First-principles data

compound  space group  case  functional  remark  depth of the highest filled level below the vacuum level (of the face with H, on the side cut with Li outermost) [eV]
TaLiO3  R3c, rhombohedral  (01-12) cleavage through a layer of interstitial H, LiNbO3-type structure, 7.12 H per nm² or 2 per primitive cell of the plane, neutral cell, cut between atomic planes 1.03 Å apart, with Li outermost on one side and O on the other, with H on the relaxed surface after cleaving  r²SCAN  may depend on the slab's thickness; may be a surface state  5.94